WC gives the (100) surface of CdZn2O3 (space group I-4m2) (6.6 Å film) an ionization energy of 5.34 eV.